Simulation summary

r2SCAN run on YCoC [P4/mmm, #123] finished: shear elastic modulus = 73 GPa, Young's modulus of elasticity = 186 GPa
r2SCAN+U run on copper(II) metasilicate [Pbcm, #57] finished: shear elastic modulus = 52 GPa, Young's modulus of elasticity = 115 GPa
r2SCAN run on Co3Rh5 [Amm2, #38] finished: shear elastic modulus = 108 GPa, Young's modulus of elasticity = 282 GPa
r2SCAN run on Co3Pt [P-6m2, #187] finished: shear elastic modulus = 101 GPa, Young's modulus of elasticity = 263 GPa
r2SCAN run on TiTaS6 [P-1, #2] finished: shear elastic modulus = 21 GPa, Young's modulus of elasticity = 52 GPa
r2SCAN run on FeCo3 [Fm-3m, #225] finished: shear elastic modulus = 103 GPa, Young's modulus of elasticity = 264 GPa
r2SCAN run on ZnCr2Te4 [Fd-3m, #227] finished: shear elastic modulus = 29 GPa, Young's modulus of elasticity = 75 GPa
r2SCAN run on YReFe2B2 [R-3m, #166] finished: shear elastic modulus = 88.4 GPa, Young's modulus of elasticity = 225 GPa